First-principles data

* TaNiIrPt [I-4m2]: DFT-r2SCAN density of states at the Fermi energy including spin-orbit interaction 0.66 per eV per atom, cohesive energy with SOC 6.51 eV/atom
* Rb₂Zn₂SbAs [P6̄m2, #187]: r2SCAN+rVV10 density of states at the Fermi energy including spin-orbit interaction 0.008 per eV per atom
* CaCuAu₄Zn₂ [R3̄m, #166]: DFT-r2SCAN density of states at the Fermi energy including spin-orbit interaction 0.33 per eV per atom
* Y₂VPt₃Si₄ [P4̄m2, #115]: DFT-r2SCAN density of states at the Fermi energy including spin-orbit interaction 0.24 per eV per atom, cohesive energy with SOC 5.75 eV/atom
* CaYAu₃ [Cmcm, #63]: DFT-r2SCAN density of states at the Fermi energy including spin-orbit interaction 0.64 per eV per atom
* ScPtCu₄ [F4̄3m, #216]: DFT-r2SCAN density of states at the Fermi energy including spin-orbit interaction 0.74 per eV per atom, cohesive energy with SOC 4.53 eV/atom
* Ta6NiRh [Pm-3]: DFT-r2SCAN density of states at the Fermi energy including spin-orbit interaction 0.60 per eV per atom, cohesive energy with SOC 7.08 eV/atom
* CeSbTe [P4/nmm, #129]: r2SCAN+rVV10 density of states at the Fermi energy including spin-orbit interaction 0.66 per eV per atom
* Au₈GaSb₂ [C2/m, #12]: DFT-r2SCAN density of states at the Fermi energy including spin-orbit interaction 0.36 per eV per atom
* TaNbC [Pnma, #62]: DFT-r2SCAN density of states at the Fermi energy including spin-orbit interaction 0.18 per eV per atom, cohesive energy with SOC 7.79 eV/atom
* HfZrB4 [Pmmm]: DFT-r2SCAN density of states at the Fermi energy including spin-orbit interaction 0.09 per eV per atom, cohesive energy with SOC 7.13 eV/atom
* La3IrPt2 [C2/m]: DFT-r2SCAN density of states at the Fermi energy including spin-orbit interaction 0.58 per eV per atom, cohesive energy with SOC 5.78 eV/atom
* SrMgZnSn₂ [I4̄m2, #119]: DFT-r2SCAN density of states at the Fermi energy including spin-orbit interaction 0.27 per eV per atom
* Sr₂ScAg₃Sb₄ [P4̄m2, #115]: r2SCAN+rVV10 density of states at the Fermi energy including spin-orbit interaction 0.41 per eV per atom
* AgAuIn [I4mm]: DFT-r2SCAN density of states at the Fermi energy including spin-orbit interaction 0.29 per eV per atom
* Nb₁₃Pt₃ [Amm2, #38]: DFT-r2SCAN density of states at the Fermi energy including spin-orbit interaction 0.82 per eV per atom, cohesive energy with SOC 6.41 eV/atom
* Pd₄Au₃Zn [I4/mmm, #139]: DFT-r2SCAN density of states at the Fermi energy including spin-orbit interaction 0.51 per eV per atom
* Y₂Pt₄AuSi₃ [P4̄m2, #115]: DFT-r2SCAN density of states at the Fermi energy including spin-orbit interaction 0.58 per eV per atom
* Hf₃VMn₈ [P3m1, #156]: DFT-r2SCAN density of states at the Fermi energy including spin-orbit interaction 0.48 per eV per atom, cohesive energy with SOC 4.18 eV/atom
* TiCo4Pt [F-43m]: DFT-r2SCAN density of states at the Fermi energy including spin-orbit interaction 1.09 per eV per atom, cohesive energy with SOC 5.00 eV/atom
* Ba₂AgBi [P4/mmm, #123]: r2SCAN+rVV10 density of states at the Fermi energy including spin-orbit interaction 0.34 per eV per atom
* ordered Cu₂Te₀.₅Se₂.₅ [Pmmn, #59]: DFT-r2SCAN density of states at the Fermi energy including spin-orbit interaction 0.63 per eV per atom
* ordered Hf₀.₅Zr₁.₅Ga [Fmm2, #42]: DFT-r2SCAN density of states at the Fermi energy including spin-orbit interaction 0.84 per eV per atom
* Y₃Rh₄Sn₄ [Immm, #71]: DFT-r2SCAN density of states at the Fermi energy including spin-orbit interaction 0.52 per eV per atom
* Bi₃S₄ [R3̄m, #166]: r2SCAN+rVV10 density of states at the Fermi energy including spin-orbit interaction 0.35 per eV per atom
* BaPtSi₂ [Pmmn, #59]: DFT-r2SCAN density of states at the Fermi energy including spin-orbit interaction 0.35 per eV per atom
* BaIrO₃ (barium iridate) [Cmcm, #63]: DFT-r2SCAN density of states at the Fermi energy including spin-orbit interaction 0.37 per eV per atom
* Ti₄SnSb₂ [I4̄2d, #122]: DFT-r2SCAN density of states at the Fermi energy including spin-orbit interaction 0.46 per eV per atom
* Cu₂PtAl [I4̄m2, #119]: DFT-r2SCAN density of states at the Fermi energy including spin-orbit interaction 0.32 per eV per atom, cohesive energy with SOC 4.63 eV/atom
* Ca₃Ag₄Bi₄ [Immm, #71]: r2SCAN+rVV10 density of states at the Fermi energy including spin-orbit interaction 0.18 per eV per atom
* ScW₆Mo₅ [Immm, #71]: DFT-r2SCAN density of states at the Fermi energy including spin-orbit interaction 0.51 per eV per atom
* Cu₄Au₅ [I4/mmm, #139]: DFT-r2SCAN density of states at the Fermi energy including spin-orbit interaction 0.28 per eV per atom